Calculated properties

hexagonal intermetallic U2Zr (space group P6/mmm) | LAK | density of states within about 0.2 eV of the Fermi level: 1.848 states/eV per atom | mean Fermi velocity: 1.975 10⁵ m/s
tetragonal UMn2Ge2 (uranium manganese germanide) (space group I4/mmm), under biaxial strain of +1.2% in the (001) plane | HSE06 | density of states within about 0.2 eV of the Fermi level: 0.310 states/eV per atom | spin polarisation near the Fermi level: -10.74 % | largest spin moment on one atom: 4.108 μB
orthorhombic LaPtAlGe (lanthanum platinum aluminum germanide) (space group Cmcm) | r2SCAN | density of states within about 0.2 eV of the Fermi level: 0.580 states/eV per atom
orthorhombic intermetallic Sc2Ni2Zn (space group Immm), at a pressure of 2 GPa | SOGGA | density of states within about 0.2 eV of the Fermi level: 0.622 states/eV per atom
Ti4AuAsN2 (space group P-6m2) | MS1 | density of states within about 0.2 eV of the Fermi level: 0.417 states/eV per atom
monoclinic PtNb2S6 (platinum niobium sulfide) (space group C2/m), at a pressure of 2 GPa | rev-vdW-DF2 | density of states within about 0.2 eV of the Fermi level: 0.176 states/eV per atom
C15 LaFe2 (space group Fd-3m) | HSE06 | density of states within about 0.2 eV of the Fermi level: 0.417 states/eV per atom | spin polarisation near the Fermi level: -35.80 % | largest spin moment on one atom: 3.186 μB
rhombohedral ZnIrCl6 (zinc iridium chloride) (space group R-3) | BEEF-vdW | density of states within about 0.2 eV of the Fermi level: 0.707 states/eV per atom
orthorhombic ordered In0.25Ga0.25Al0.5Sb (space group P222) | r²SCAN-L | density of states within about 0.2 eV of the Fermi level: 0.368 states/eV per atom
tetragonal intermetallic Mg2TiPb (space group P4/mmm) | PBEsol | density of states within about 0.2 eV of the Fermi level: 0.667 states/eV per atom | mean Fermi velocity: 3.689 10⁵ m/s | shear modulus (Hill average): 43.75 GPa | Young's modulus (Hill average): 107.6 GPa | elastic constant C11: 115.8 GPa | elastic constant C12: 54.17 GPa
monoclinic intermetallic FeRu2Co2Pt4 (space group Cm) | PBEsol | density of states within about 0.2 eV of the Fermi level: 1.331 states/eV per atom | spin polarisation near the Fermi level: -7.24 % | largest spin moment on one atom: 2.606 μB
rhombohedral ordered Sn0.6Ge0.1Si0.3 (space group R3m), (0001)-plane biaxial strain: +3%, cell clamped out of plane | TPSS (remark: doubtful: the k-mesh, or the interpolation on it, may be too coarse) | density of states within about 0.2 eV of the Fermi level: 0.084 states/eV per atom
orthorhombic intermetallic FeAu4Cu3 (space group Pmmm) | r2SCAN | density of states within about 0.2 eV of the Fermi level: 0.348 states/eV per atom | spin polarisation near the Fermi level: -29.57 % | largest spin moment on one atom: 3.211 μB
rhombohedral intermetallic FeCoNi5 (space group R3m) | PBEsol | density of states within about 0.2 eV of the Fermi level: 1.139 states/eV per atom | spin polarisation near the Fermi level: -66.27 % | largest spin moment on one atom: 2.349 μB
monoclinic intermetallic Sr3Al2Cd4 (space group C2/m) | PBEsol | density of states within about 0.2 eV of the Fermi level: 0.519 states/eV per atom | shear modulus (Hill average): 22.55 GPa | Young's modulus (Hill average): 56.53 GPa | Poisson's ratio (Hill average): 0.254 | longitudinal speed of sound in a polycrystal: 3.618 km/s | transverse speed of sound in a polycrystal: 2.079 km/s
cubic intermetallic V3Ag (space group Pm-3m) | PBEsol | density of states within about 0.2 eV of the Fermi level: 1.640 states/eV per atom | mean Fermi velocity: 2.423 10⁵ m/s
monoclinic ordered Sr0.5Ca0.5PdIn2Si (space group C2) | r²SCAN-L | density of states within about 0.2 eV of the Fermi level: 0.273 states/eV per atom
tetragonal intermetallic LaPb (space group I41/amd) | r2SCAN | density of states within about 0.2 eV of the Fermi level: 0.638 states/eV per atom | mean Fermi velocity: 4.999 10⁵ m/s
Pd2Sn3 (space group P63/mmc), -4.5% biaxial strain in the (10-10) plane | r²SCAN+D3(BJ) | density of states within about 0.2 eV of the Fermi level: 0.286 states/eV per atom | energy relative to the unstrained cell: 34.91 meV/atom | mean in-plane stress, positive in tension: -5.937 GPa
trigonal ordered HfS1.5Te0.5 (space group P3m1) | rev-vdW-DF2 | density of states within about 0.2 eV of the Fermi level: 0.242 states/eV per atom | shear modulus (Hill average): 24.64 GPa | Young's modulus (Hill average): 60.63 GPa | elastic constant C11: 118.4 GPa | elastic constant C12: 23.33 GPa | elastic constant C13: 12.52 GPa
monoclinic ordered Hf0.5Zr0.25Ti0.25N (space group C2/m), under biaxial strain of -1.5% in the (100) plane | PBEsol | density of states within about 0.2 eV of the Fermi level: 0.348 states/eV per atom | energy relative to the unstrained cell: 7.843 meV/atom | mean in-plane stress, positive in tension: -7.641 GPa
monoclinic intermetallic TaAu3Ni (space group C2/c) | N12 | density of states within about 0.2 eV of the Fermi level: 0.484 states/eV per atom
hexagonal CoIr3Ge2 (cobalt iridium germanide) (space group P-6m2), at a pressure of 8 GPa | v2-sregTM | density of states within about 0.2 eV of the Fermi level: 0.581 states/eV per atom
hexagonal intermetallic MoIr2 (space group P6/mmm), in the unit cell of MoNi2 | rMGGAC | density of states within about 0.2 eV of the Fermi level: 0.687 states/eV per atom